Calculated properties

According to HSE06, As on Si's site next to Zn on Si's site in diamond cubic Si (Fd-3m) (net spin 1 μB at charge 0 and 0 μB at charge -1) (remark: the carrier changes its orbital on the way; from an extrapolated curve; such barriers missed their lab check, and real ones can be far lower) has a classical capture barrier from the configuration-coordinate curves (electron capture at charge 0) of 0.66 eV.
According to HISS, the As_Si-V_Si complex in 4H-silicon carbide (on the quasi-cubic site of Si and the quasi-cubic site of Si, net spin 2 μB at charge -1 and 1 μB at charge -2) (remark: the spin is unsure; from an extrapolated curve; such barriers missed their lab check, and real ones can be far lower) has a classical capture barrier from the configuration-coordinate curves (electron capture at charge -1) of 0.18 eV.
At the HSE06 level, the Ca_Hf-Hᵢ complex in baddeleyite-type hafnium oxide (net spin 1 μB at charge -2 and 0 μB at charge -3, in a metastable form at charge -2) (remark: one charge is never the lowest (negative U); the pair isn't bound at some charges; such barriers missed their lab check, and real ones can be far lower) shows a classical capture barrier from the configuration-coordinate curves (electron capture at charge -2) of 0.03 eV and a Marcus capture barrier (electron capture at charge -2) of 0.07 eV.
At the r2SCAN level, the Mn_Ga-Hᵢ complex in wurtzite gallium nitride (P6₃mc) (net spin 3 μB at charge +2 and 4 μB at charge +1) (remark: the pair isn't bound at some charges; the carrier changes its orbital on the way; such barriers missed their lab check, and real ones can be far lower) shows a classical capture barrier from the configuration-coordinate curves (hole capture at charge +1) of 0.08 eV.